Computed values

Within r2SCAN+rVV10, amorphous 75SiO2-16.9Al2O3-8.1B2O3 (mol%) (remark: a learned potential made the glass) is found to have a dielectric constant (electronic part) of 2.26 and a static dielectric constant of 4.73.